Simulation summary

Task: estimate the DFT (r2SCAN) result for FeRu16Si15 (space group Fm-3m).
Answer: net magnetization 0.00 μB per atom

Task: estimate the hybrid DFT (HSE06) result for Cr2GeO5 (space group Cmcm, orthorhombic).
Answer: net magnetization 0.00 μB per atom